At the DFT (PBEsol) level, TaNb2Ru5 (No. 55) (remark: without LO-TO splitting) shows a highest optical phonon frequency at Γ of 257 cm^-1.
At the rVV10 level, VTeSe4 (No. 12) (remark: without LO-TO splitting) shows a highest optical phonon frequency at Γ of 237 cm^-1.
According to PET-OMAD-S (machine-learned potential), Ag2CdSiS2Se2 (Fmm2) (remark: without LO-TO splitting) has a highest optical phonon frequency at Γ of 460 cm^-1.
According to DFT (PBEsol), InAsO4 (I41/amd) (remark: without LO-TO splitting) has a highest optical phonon frequency at Γ of 858 cm^-1.
According to MACE-MPA-0 (machine-learned potential), V8Co (No. 139) (remark: without LO-TO splitting) has a highest optical phonon frequency at Γ of 249 cm^-1.
According to PET-MAD-S 1.6 (machine-learned potential), PdGa3Sn (No. 11) (remark: without LO-TO splitting) has a highest optical phonon frequency at Γ of 221 cm^-1.
According to MACE-MPA-0 (machine-learned potential), TaNb2VN4 (No. 187) (remark: without LO-TO splitting) has a highest optical phonon frequency at Γ of 558 cm^-1.
According to DFT (PBEsol), Rb2MgHF3 (No. 71) (remark: without LO-TO splitting) has a highest optical phonon frequency at Γ of 1135 cm^-1.
According to DFT (PBEsol), CaMgCu (P21/c) (remark: without LO-TO splitting) has a highest optical phonon frequency at Γ of 239 cm^-1.
According to DFT (PBEsol), Rh2InSn (No. 139) (remark: without LO-TO splitting) has a highest optical phonon frequency at Γ of 175 cm^-1.
According to SevenNet-0 (machine-learned potential), Ba7GaBi2O2 (I4/mmm) (remark: without LO-TO splitting) has a highest optical phonon frequency at Γ of 249 cm^-1.
At the MACE-MPA-0 (machine-learned potential) level, Sc2RuBi (No. 123) (remark: without LO-TO splitting) shows a highest optical phonon frequency at Γ of 233 cm^-1.
At the PET-MAD-S 1.6 (machine-learned potential) level, Ge9C (No. 44) (remark: without LO-TO splitting) shows a highest optical phonon frequency at Γ of 602 cm^-1.
At the MACE-MPA-0 (machine-learned potential) level, RbNaTlBi (No. 160) (remark: without LO-TO splitting) shows a highest optical phonon frequency at Γ of 164 cm^-1.
According to PET-MAD-S 1.6 (machine-learned potential), InAu2Sb (P4/mmm) (remark: without LO-TO splitting) has a highest optical phonon frequency at Γ of 124 cm^-1.
According to DFT (PBEsol), La2Y3 (No. 166) (remark: without LO-TO splitting) has a highest optical phonon frequency at Γ of 126 cm^-1.
At the MACE-MPA-0+D3(BJ) (machine-learned potential) level, BaPbHgO2Br2 (No. 8) (remark: without LO-TO splitting) shows a highest optical phonon frequency at Γ of 521 cm^-1.
According to SevenNet-0 (machine-learned potential), TiMo2Al2 (P4/mbm) (remark: doubtful: it relaxed to a cell whose proportions differ from the given one's by over 8%; without LO-TO splitting) has a highest optical phonon frequency at Γ of 445 cm^-1.
At the DFT (PBEsol) level, Pd8Zn2As (No. 71) (remark: without LO-TO splitting) shows a highest optical phonon frequency at Γ of 297 cm^-1.
At the DFT (PBEsol) level, CsGaSe2 (No. 15) (remark: without LO-TO splitting) shows a highest optical phonon frequency at Γ of 283 cm^-1.
According to MEAM (force field), Mn2Fe3 (No. 12) (remark: without LO-TO splitting) has a highest optical phonon frequency at Γ of 262 cm^-1.
According to DFT (PBEsol), HfTiCu3 (No. 129) (remark: without LO-TO splitting) has a highest optical phonon frequency at Γ of 314 cm^-1.
According to DFT (PBEsol), Sb3Te2 (No. 166) (remark: without LO-TO splitting) has a highest optical phonon frequency at Γ of 155 cm^-1.
According to PET-OMat-S+D3(BJ) (machine-learned potential), Bi3Sb3S2Te7 (No. 1) (remark: doubtful; without LO-TO splitting) has a highest optical phonon frequency at Γ of 220 cm^-1.
According to DFT (PBEsol), MnAuZn2 (I-4m2) (remark: without LO-TO splitting) has a highest optical phonon frequency at Γ of 217 cm^-1.
At the PET-MAD-S 1.6 (machine-learned potential) level, Pd6CuAl2 (Fmmm) (remark: without LO-TO splitting) shows a highest optical phonon frequency at Γ of 314 cm^-1.
At the DFT (PBEsol) level, Sc4AgIn2Ga (No. 166) (remark: without LO-TO splitting) shows a highest optical phonon frequency at Γ of 219 cm^-1.
According to SevenNet-0 (machine-learned potential), Ga5PAs4 (No. 44) (remark: without LO-TO splitting) has a highest optical phonon frequency at Γ of 327 cm^-1.
According to DFT (PBEsol), Mg2HfZn3 (P4/mmm) (remark: without LO-TO splitting) has a highest optical phonon frequency at Γ of 238 cm^-1.
According to PET-OMat-S (machine-learned potential), Ti3MnPd4 (P4/mmm) (remark: without LO-TO splitting) has a highest optical phonon frequency at Γ of 299 cm^-1.
According to DFT (PBEsol), Ag2SnSSe2 (Cmc21) (remark: without LO-TO splitting) has a highest optical phonon frequency at Γ of 287 cm^-1.
According to DFT (PBEsol), Cu2O3 (No. 43) (remark: without LO-TO splitting) has a highest optical phonon frequency at Γ of 625 cm^-1.